{"compound": "NbMn2S6", "system": "sheet", "method": "DFT (r2SCAN)", "E_vac − EF [eV]": 5.52}
{"compound": "MgLaZn intermetallic", "space_group": "P-62m", "system": "(10-10) slab, 12.7 Å thick film", "method": "hybrid DFT (HSE06)", "remark": "doubtful", "near-Fermi-level density of states (DOS, window half-width ≈ 0.2 eV) [states/eV per atom]": 0.782}
{"compound": "Ca2LaCu intermetallic", "space_group": "P4mm", "system": "substitutional silver impurity at the copper site (AgCu), sublattice concentration 1/8", "method": "DFT (r2SCAN)", "ΔE_sub [eV]": -0.35}
{"compound": "Hf4Ru7Si6", "space_group": "Im-3m", "method": "DFT (PBEsol)", "near-Fermi-level density of states (DOS, window half-width ≈ 0.4 eV) [states/eV per atom]": 0.644}
{"compound": "Bi2 Po1 Se2", "space_group": "R3m", "system": "atomically thin sheet, 2-layer", "method": "rVV10", "remark": "doubtful", "CBM depth below vacuum [eV]": 5.85}
{"compound": "monoclinic Ga2Se3", "system": "substitutional bismuth impurity at the selenium site (BiSe) (site 2 of 3), sublattice concentration 1/30", "method": "DFT (r2SCAN)", "ΔE_sub [eV]": 2.09}
{"compound": "GaAlAs2", "space_group": "P3m1", "system": "Sn substituting for Al (site 3 of 3), 1 in 9", "method": "DFT (r2SCAN)", "ΔE_sub [eV]": 1.98}
{"compound": "HfTa3C4 (hafnium tantalum carbide)", "space_group": "Cmmm", "system": "neutral vacancy on the carbon sublattice (VC) (next to 1 Hf and 5 Ta), 32-atom cell, chemical potentials of the pure elements", "method": "hybrid DFT (HSE06)", "remark": "doubtful: it includes the strain energy of another functional's geometry", "formation energy [eV]": 0.62}
{"compound": "O16 Pd1 Si7", "space_group": "P1", "system": "long dopant–dopant distance", "method": "HSEsol", "remark": "doubtful: it includes the strain energy of another functional's geometry", "pair interaction energy (negative = attractive) [eV]": -0.281}
{"compound": "C54-TiSi2", "system": "(110) slab, 6.2 Å thick film", "method": "hybrid DFT (HSE06)", "E_vac − EF [eV]": 4.92, "lab value": "TiSi2 (Fddd): work function = 3.95 eV"}
{"compound": "TaNiTe2", "space_group": "Pmna", "system": "sheet, 1 layer", "method": "PET-OMat-S (machine-learned potential)", "remark": "doubtful: it includes the strain energy of another functional's geometry", "formation energy [eV per atom]": -0.38}
{"compound": "PdNi5 intermetallic", "space_group": "P-6m2", "system": "(11-20) slab, 5.1 Å thick film", "method": "N12", "total magnetic moment per atom [Bohr magnetons per atom]": 0.58}